Calculated properties

With HISS+SOC, we obtain for C4H4N6Te5 (space group P21/c) a computed minimum direct band gap of 1.473 eV and a hole effective mass mh* harmonically averaged over directions of 2.519 mₑ.